Simulation summary

* cerium monotelluride (CeTe) (Pm3̄m, No. 221): r2SCAN+rVV10 absorption of a small sphere in water (400 to 700 nm) 9.0 μm²/μm³, absorption of a small sphere in water (700 to 1350 nm) 10 μm²/μm³
* HfNi12Zn2Ga (P4/mmm): r²SCAN log moment slope with log volume 1.04, hydrostatic bulk modulus 196 GPa
* Ti₂FeIr₂CuIn₂ (P4̄m2, No. 115): r2SCAN + SOC magnetic anisotropy constant 0.98 MJ/m³, magnetic anisotropy energy 0.75 meV per magnetic atom
* Hf₂AuZn₁₆ (R3m, No. 160): r²SCAN wavelength (dip in reflectance) 720 nm, reflectance (dip in reflectance) 54 %
* Ag4Zn3Al (I4/mmm): r²SCAN colour CIELAB (L*) 87, colour CIELAB (a*) 1, colour CIELAB (b*) 2, colour CIELAB (C*) 3
* PbScPuO₆ (P3̄1c, No. 163): r2SCAN+U electrons per atom (filled shells, Pu 6d) 1.6, band centre from the valence band top (filled shells, Pu 6d) -3.75 eV, electrons per atom (filled shells, Pu 5f) 4.7, band centre from the valence band top (filled shells, Pu 5f) -2.27 eV, electrons per atom (filled shells, O 2p) 4.6, band centre from the valence band top (filled shells, O 2p) -2.56 eV
* KLi₂YCl₆ (R3, No. 146): r2SCAN+rVV10 shifted to the HSE06 gap refractive index at long wavelengths 1.69, electronic permittivity 2.86, refractive index at 589 nm 1.71, birefringence at long wavelengths 0.007, birefringence at 589 nm 0.007, Abbe number 45
* Li₄CrRhO₆ (P1, No. 1): r2SCAN+U mean Bader basin volume (Li) 2.9 Å³, mean Bader basin volume (Cr) 6.7 Å³, mean Bader basin volume (Rh) 10.6 Å³, mean Bader basin volume (O) 12.6 Å³
* HfTaCAs (P6₃mc, No. 186): r²SCAN mean Bader charge (Hf) 1.79 e, mean Bader charge (Ta) 1.64 e, mean Bader charge (C) -2.11 e, mean Bader charge (As) -1.32 e
* Tl₂TbYS₄ (P2/m, No. 10): HSE (remark: 4f levels left out) calculated band gap 2.06 eV
* YZrGe (I4/mmm): r²SCAN volume 23.0 Å³ per atom
* CsTlThCl₆ (P3̄1c, No. 163): r2SCAN+rVV10 energy above hull 89 meV/atom, cohesive energy 4.14 eV/atom, density 4.07 g/cm³, formation energy with spin-orbit coupling -2.188 eV/atom